DFT results

Q: What does MS-PBEl give for a (100)-oriented BiBO3 surface (P21/c) (film thickness 12.4 Å) (remark: doubtful: it includes the strain energy of another functional's geometry)?
A: The surface energy per unit area is 0.16 J m⁻².

Q: What does vdW-DF3-opt2 give for Sc5Ge3 (Fmmm)?
A: The density of states within about 0.4 eV of the Fermi energy is 1.064 states/eV per atom.

Q: What does r2SCAN meta-GGA give for a (010)-oriented MgAg5Ga6 surface (C2/m) (film thickness 13.2 Å)?
A: The mean nearest-neighbor separation is 2.723 Å, the distance between the top and bottom atomic planes of the slab is 11.70 Å and the shortest interatomic distance d_min is 2.655 Å.

Task: estimate the HSE06 hybrid DFT result for a (100)-oriented NaLiTe surface (P4/nmm) (film thickness 9.0 Å).
Answer: EA 2.22 eV

Q: What does r2SCAN meta-GGA give for a (010)-oriented Ga2Al2AsSb3 surface (Cm) (film thickness 10.7 Å)?
A: The EA is 4.16 eV.

Q: What does r2SCAN meta-GGA give for P substituting for N (next to 2 In and 4 Sc) in YSc2In3N6 (Pmmm) (1 in 12)?
A: The calculated energy gap between occupied and unoccupied states is 0.064 eV.

Task: estimate the SevenNet-0 (machine-learned potential) result for a neutral Ag vacancy in AgCu2Al4 (R-3m) (28-atom cell, from the pure elements).
Answer: defect formation enthalpy ΔH_f 0.88 eV

Q: What does HSE06 hybrid DFT give for SrSiH6 (R-3m)?
A: The cell volume per atom is 9.8 Å³/atom.

Q: What does DFT-LDA give for a (001)-oriented RhSbS surface (P213) (film thickness 6.0 Å) (remark: doubtful: it includes the strain energy of another functional's geometry)?
A: The surface energy per unit area is 1.19 J m⁻².

Task: estimate the GGA-PBEsol result for InGaSb2 (Pmc21).
Answer: softest optical mode frequency at q = 0 (negative if unstable) 29.84 cm-1

Task: estimate the r2SCAN+D3(BJ) result for a sheet of Hf2S3Se (Pm) (1 layer) (remark: doubtful: two programs disagree under rVV10).
Answer: hole effective mass (harmonic mean over directions) 0.239 m₀

Q: What does PET-MAD-S 1.6 (machine-learned potential) give for Cs4Au4I7Br5 (Cmm2)?
A: The ΔE_f is -1.06 eV atom⁻¹.